First-principles data

Au5 Ga2 Ge2 [C2/m, monoclinic] by r²SCAN+SOC → average DOS within approximately ±0.4 eV of the Fermi level 0.344 states/eV per atom